Calculations on Pd2RuSi5Ti (#156) with PET-OMat-S (machine-learned potential) yield a G_H of 31.73 GPa, a VRH-averaged elastic modulus E of 88.80 GPa, a C11 of 190.6 GPa, a C12 of 118.0 GPa, a C13 of 130.1 GPa and a C33 of 183.5 GPa.

With SevenNet-0+D3(BJ) (machine-learned potential), we obtain for N2O8SrTi (#15) a G_H of 42.48 GPa, a VRH-averaged elastic modulus E of 107.9 GPa, a Poisson's ratio (Hill) of 0.270, a speed of sound (longitudinal, polycrystalline) of 6.187 km s⁻¹, a transverse elastic wave velocity in the polycrystal of 3.474 km s⁻¹ and a Debye temperature Θ_D from the average sound velocity of 510.5 K.